First-principles data

formula; system; functional; remark; forward activation barrier starting from the adsorbed reactant [eV]; transition-state energy relative to the separated reactants [eV]; reverse barrier height referenced to the adsorbed products [eV]; overall energy barrier, desorption included (largest energy rise from any state to any later state) [eV]
α-cristobalite SiO2(101) with 4.9 single silanols per nm²; "etch step (*O)3SiF + HF(g) + H2O(g) → (*O)2SiF2 + *OH + H2O(g) (HF breaking the Si-O back bond, with H2O as the proton's relay; biaxially strained by +4%), 1.76 nm² cell"; RPBE//r2SCAN+rVV10; r2SCAN+rVV10 missed its lab check on barriers; 1.62; 0.85; 0.78; 1.62